Simulation summary

α-cristobalite SiO2(101) surface with 4.9 single silanol groups per nm², band of the rock of CH3 bonded to Si (mixed with the antisymmetric Si-C stretch of CH3 bonded to Si; the 2nd highest in wavenumber of 3 such; 2 modes per cell) at the reacting site before the step O-SiMe3* + Sn(NMe2)4 → O-Sn(NMe2)3* + SiMe3(NMe2) (earlier: SiMe3(NMe2) binds at O-H and loses NMe2 as HNMe2), 1.6 nm² cell
functional: rev-vdW-DF2
remark: such values missed their lab check in r2SCAN+rVV10
ω_harm (intensity-weighted mean): 748 cm^-1